First-principles data

Compound & Symmetry & Method & Formation energy per atom [eV atom⁻¹] \\
\hline
HfPd₅Zn₄ & P4/mmm & r2SCAN meta-GGA & -0.60 \\
tellurium tetrafluoride & P2₁2₁2₁ & r2SCAN+rVV10 & -2.25 \\